First-principles data

Task: estimate the PBE0-D3(BJ)//ωB97X-D3(BJ) result for gas-phase abstraction from SiH2(CH3)2 by OH to form SiH2(CH2)(CH3) and H2O (remark: the same calculation in ωB97M-V missed its lab check on activation energies).
Answer: 298 K activation enthalpy for the doublet channel measured from the separated-reactant asymptote -10.9 kJ/mol

Task: estimate the DFT (PBEsol) result for a perovskite cell of 4 SrTiO3 units with 1 of its strontium atoms replaced by barium ((001) film clamped to the lattice of LaNiO3, space group Cmm2, pseudocubic axes a ≤ b, single domain at 0 K and fixed strain) (remark: the same calculation in r2SCAN+rVV10 missed its lab check; for one orientation of the dopants; the cell is polar, so this may be a frozen ferroelectric's response; r2SCAN+rVV10 missed a lab check of how strain shifts anatase's soft mode; omits the quantum motion that keeps real SrTiO3 non-polar).
Answer: out-of-plane polarization change ΔP⊥ under a field of 1 MV/cm applied in the softer sense 3.06 μC cm⁻² and volumetric energy storage density (ESD) at 1 MV/cm across the film thickness in the softer bias polarity 1.55 J/cm³

Q: What does DFT (r2SCAN) give for an Os self-interstitial (Os_{i}) in Os2Al3 (I4/mmm, no. 139) (remark: another form has nearly the same energy)?
A: The ΔV_rel, 245-site supercell is 27.9 Å3, the distance from the point-defect atom to the closest aluminum atom is 2.24 angstrom and the Q_Bader(Os), defect atom is -2.54 e.

Task: estimate the rev-vdW-DF2 result for the reaction CHOH* → COH* + H* on Si-terminated NbSi2(10-12) (remark: not checked against measurements; the surface itself rearranges).
Answer: ΔEr (each adsorbed species calculated separately) -0.02 eV

Task: estimate the DFT (PBEsol) result for substitutional S on the Rh site at the Σ3 (111)[1-10] symmetric tilt grain boundary of CsCl-type RhAl (0.61 nm² per solute atom) (remark: not checked against measurements; the solute relaxes over 1 Å off that site).
Answer: segregation energy at the most stable site, relative to a substitutional site in bulk RhAl (negative = favorable segregation) -1.76 eV

Task: estimate the r2SCAN+rVV10 result for HfI4 adsorbed on a full inhibitor layer of pyridine (bound by pyridine → C5H4N* + ½ H2; 4.7 per nm²) on bare W(110) (1.48 nm² cell).
Answer: shortest distance from the molecule's I to an inhibitor's H 3.13 angstrom, h(Hf) of the precursor above the uppermost heavy atom of the unperturbed layer 3.9 angstrom and net molecular charge in the adsorbed state (Bader partitioning) -0.12 e

Task: estimate the LAK on r2SCAN geometries result for an In atom (bonded to 6 O; to 7 O without the defect; 2.93 Å from the defect) at an O vacancy holding two H (charge +2; as one H on metal and a hydroxyl; the missing O was bonded to 2 In and 2 Zn; nearest metals In at 2.0 Å, In at 2.2 Å, Zn at 2.2 Å, Zn at 2.3 Å and Ga at 3.4 Å) in a-InGaZnO4 at a low density of 5.24 g/cm³ (remark: such values missed their lab check, which had only other elements; a learned potential made the glass; the sign means little, as η is near 1).
Answer: ¹¹⁵In quadrupolar coupling constant C_Q 168 MHz

Q: What does rev-vdW-DF2 give for the bond scission of adsorbed SiBr2CH3 that gives CH3* and SiBr2* on Si-terminated WSi2(112) with the tetragonal crystal structure (remark: not checked against measurements)?
A: The ΔEr (each adsorbed species calculated separately) is -0.27 eV.

Q: What does DFT (r2SCAN) give for D023 Al3Zr (I4/mmm) (r2SCAN structure)?
A: The specific Sharvin conductance, (001) plane is 0.292 ×10¹⁵ S/m², the specific Sharvin conductance, (100) plane is 0.432 ×10¹⁵ S/m², the specific Sharvin conductance, (110) plane is 0.430 ×10¹⁵ S/m², the specific Sharvin conductance, (101) plane is 0.430 ×10¹⁵ S/m² and the specific Sharvin conductance, (111) plane is 0.427 ×10¹⁵ S/m².

Q: What does harmonic transition-state theory on RPBE//rev-vdW-DF2 give for the elementary step Ti(C6H6)2* + * → Ti(C6H6)* + C6H6* on Si-terminated TiSi2(111) in the C54 phase (remark: the saddle is mainly another motion than the bond's breaking)?
A: The log10 of the reverse rate constant in s⁻¹ at 300 °C, per site at unit coverages is -7.7 and the log10 of the reactive uptake coefficient per gas-surface collision at T = 300 °C is -12.4.

Q: What does LC-ωPBE-D3(BJ)/SMD//B3LYP-D4 give for the aqueous cleavage of the Si-N bond of Si(OH)3-NHSi(OH)3 (a cluster model of silicon nitride) by water (3 further explicit waters, in pure water, associative path) (remark: this method missed its lab check)?
A: The reactant-complex free energy at 25 °C, referenced to the free reactants is 10.1 kJ/mol, the Gibbs free energy change at 25 °C from the separated reactants to transition state 1 (Si-O bond-forming step) is 67.2 kJ/mol, the relative Gibbs energy of intermediate 1 (adduct, 25 °C, separated reactants = 0) is 61.6 kJ/mol, the TS2 free energy vs. free reactants (2 H transfers, 25 °C) is 69.8 kJ/mol, the relative free energy at 25 °C of the adduct formed as the second intermediate, with the sum of the isolated reactants set to zero is 21.0 kJ/mol and the free energy at 25 °C of the third activated complex (cleavage of the Si-N bond) with the separated reactants taken as zero is 26.8 kJ/mol.

Q: What does transition-state theory on optB88-vdW//r2SCAN+rVV10 give for the reaction O-H* + Ru(EtCp)2 → O-Ru(EtCp)* + EtCpH (Ru(EtCp)2 = bis(ethylcyclopentadienyl)ruthenium) at a full inhibitor layer of butyl(dimethylamino)dimethylsilane (bound by SiMe2(nBu)(NMe2) + H* → SiC6H15* + C2H7N; 2.1 per nm²) on amorphous SiO2 surface with an OH density of 4.1 nm⁻² (at a gas pressure of 10 Pa, in a 1.45 nm² simulation cell) (remark: not checked against measurements; one patch of a glass that a learned potential made; the separated products may be too high; the slab has a lower form; with estimated vibrations)?
A: The Ea,des of the gaseous product at 250 °C (Arrhenius) is 0.91 eV and the log10 k in s⁻¹ for the product desorption step at 250 °C is 9.0.